1. diamond-cubic Ge (Fd-3m), Pt on Ge's site, at the measured lattice, charge -1, spin 1/2, about Cs symmetry, nucleus: Ge with 4 Ge at 2.44 to 2.46 Å, 3.87 Å from the atom with the most spin, mean of 2 alike: r²SCAN on HSE06 geometries (remark: sensitive to the k-mesh; rough, as it's sensitive to the k-mesh; the isotropic part lacks core polarization) isotropic ⁷³Ge hyperfine constant -14.2 MHz, uniaxial part (A∥ − A_iso)/2 of the Ge-73 hyperfine tensor -1.17 MHz